{"compound": "orthorhombic distrontium germanide", "space_group": "Pnma", "method": "r2SCAN", "hydrogenic donor binding energy [meV]": 7.7, "effective donor Bohr radius a_D [angstrom]": 37.0, "effective static dielectric constant seen by a point charge": 24.8}